3C-SiC (F-43m) with N on 3.7% of the C sites (1.8×10²¹ cm⁻³) (periodic array of neutral dopants, at the undoped r2SCAN lattice, no spin-orbit coupling) was studied in HSE06 on r2SCAN geometries (remark: not checked against measurements), where its E_F relative to the CB edge (undoped host, rigid bands, equal number of added electrons) equals 0.728 eV and its Fermi-level DOS of the undoped crystal in the rigid-band approximation (RBA) at the same electron density n equals 4.2e+21 per eV per cm³. Bi-doped SiGe (F-43m, 8.7×10²⁰ cm⁻³, 3.7% of Si sites substituted) (ordered alloy, periodic array of neutral dopants, at the undoped r2SCAN lattice, no spin-orbit coupling) was studied in TASK on r2SCAN geometries (remark: not checked against measurements), where its E_F relative to the CB edge (undoped host, rigid bands, equal number of added electrons) equals 0.265 eV and its Fermi-level DOS of the undoped crystal in the rigid-band approximation (RBA) at the same electron density n equals 5e+21 per eV per cm³. InGaZnO₄ (space group R3m) doped with 1.4×10²¹ cm⁻³ W on 11.1% of the Ga sites (crystal with Ga and Zn in separate layers, periodic array of neutral dopants, at the undoped r2SCAN lattice, site symmetry m, no spin-orbit coupling) was studied in LAK on r2SCAN geometries (remark: not checked against measurements; another form is close in energy, and other methods may prefer it), where its E_F − E_C (undoped host with the same number of electrons in jellium) equals 1.312 eV. Within LAK on r2SCAN geometries, Ge-substituted GaN (P63mc, Ga-site dopant fraction 2.08%, dopant density 9.2×10²⁰ cm⁻³) (periodic array of neutral dopants, at the undoped r2SCAN lattice, no spin-orbit coupling) (remark: not checked against measurements) is found to have an E_F − E_C of 1.129 eV. Within LAK on r2SCAN geometries, β-Ga₂O₃ (C2/m) containing Si_Ga defects at 6.3×10²⁰ cm⁻³ (1.67% of all Ga sites) (periodic array of neutral dopants, site beside 4 O, at the undoped r2SCAN lattice, no spin-orbit coupling) (remark: not checked against measurements) is found to have an E_F relative to the CB edge (undoped host, rigid bands, equal number of added electrons) of 0.820 eV and a Fermi-level DOS of the undoped crystal in the rigid-band approximation (RBA) at the same electron density n of 1.4e+21 per eV per cm³. Sb-doped SnO₂ (P42/mnm, 4.17% of Sn sites substituted, 1.1×10²¹ cm⁻³) (periodic array of neutral dopants, at the undoped r2SCAN lattice, no spin-orbit coupling) was studied in DFT (r2SCAN) (remark: not checked against measurements), where its E_F − E_C (undoped host with the same number of electrons in jellium) equals 1.297 eV. Si₃Ge:Bi (P-4m2, [Bi] = 7.5×10²⁰ cm⁻³, 6.25% of Ge sites) (ordered alloy, periodic array of neutral dopants, at the undoped r2SCAN lattice, no spin-orbit coupling) was studied in LAK on r2SCAN geometries (remark: not checked against measurements), where its E_F relative to the CB edge (undoped host, rigid bands, equal number of added electrons) equals 0.365 eV and its Fermi-level DOS of the undoped crystal in the rigid-band approximation (RBA) at the same electron density n equals 4.4e+21 per eV per cm³. Within TASK on r2SCAN geometries, Si3Ge (P-4m2) with Sb on 4.17% of the Si sites (1.5×10²¹ cm⁻³) (ordered alloy, periodic array of neutral dopants, site beside 2 Si and 2 Ge, at the undoped r2SCAN lattice, site symmetry mm2, no spin-orbit coupling) (remark: not checked against measurements; another form is close in energy, and other methods may prefer it; the sampled k-points may miss some valleys) is found to have an E_F − E_C of 0.595 eV. Te-doped InAs (F-43m, 6.6×10²⁰ cm⁻³, 3.7% of As sites substituted) (periodic array of neutral dopants, at the undoped r2SCAN+rVV10 lattice, no spin-orbit coupling) was studied in LAK on r2SCAN geometries (remark: not checked against measurements; the sampled k-points may miss some valleys), where its E_F − E_C equals 1.190 eV. GaAs (space group F-43m) doped with Se to 1.4×10²¹ cm⁻³ (6.25% substitution of As) (periodic array of neutral dopants, at the undoped r2SCAN lattice, no spin-orbit coupling) was studied in HSE06 on r2SCAN geometries (remark: not checked against measurements; the Fermi level is uncertain; the sampled k-points may miss some valleys), where its E_F − E_C equals 0.904 eV. Within DFT (r2SCAN), 4H-SiC (space group P6₃mc) with 1.56% of the C atoms replaced by N (7.6×10²⁰ cm⁻³) (periodic array of neutral dopants, site beside 4 Si (quasi-cubic), at the undoped r2SCAN lattice, site symmetry 3m, no spin-orbit coupling) (remark: not checked against measurements; another form is close in energy, and other methods may prefer it) is found to have an E_F − E_C (undoped host with the same number of electrons in jellium) of 0.290 eV. SiGe (space group F-43m) doped with P to 1.5×10²¹ cm⁻³ (6.25% substitution of Si) (ordered alloy, periodic array of neutral dopants, at the undoped r2SCAN lattice, no spin-orbit coupling) was studied in DFT (r2SCAN) (remark: not checked against measurements; the sampled k-points may miss some valleys), where its E_F − E_C equals 0.336 eV.